First-principles data

[r2SCAN+rVV10] Si₂ON₂ [Cmc2₁]: computed E_g = 5.58 eV
[r2SCAN+rVV10] Tl₂WMoO₈ [P3]: heat of formation = -1.75 eV/atom
[hybrid DFT (HSE06)] AuSbI4 [C2/m]: computed E_g = 2.12 eV
[perturbation theory (r2SCAN)] RbKPtTe₂ [Imm2], temperature: 300, bands: hse06, carriers: holes, doping: 19: ion-clamped dielectric constant passed to AMSET = 6.3
[HSE06 with spin-orbit coupling] AgSnTeI [P3m1]: direct–fundamental bandgap difference ΔE_g in HSE06 with SOC = 0.10 eV, valley splitting at the valence band maximum (HSE06) = 0.000 meV
[DFT (r2SCAN)] LiHgCd₂ [Cmcm]: mean atomic volume = 19.6 Å3/atom
[DFT (r2SCAN)] SrZnSi [P6₃/mmc]: mass per unit volume = 4.21 g cm⁻³, signed distance to the hull of all other phases (positive above) = -59 meV/atom, crystal binding energy relative to isolated atoms = 3.16 eV/atom, DOS(E_F) = 0.17 per eV per atom [lab value: density 4.13 g/cm³ (Ni2In type, direct density measurement)]
[r2SCAN+rVV10] ZrSn₂F₈ [C2/m]: heat of formation = -3.15 eV/atom